DFT results

intermetallic Fe2Co3Pd2 (No. 12); EAM (force field); volume: 12 Å³ per atom
BaLi2GeS4 (No. 113); PBEsol; volume: 24 Å³ per atom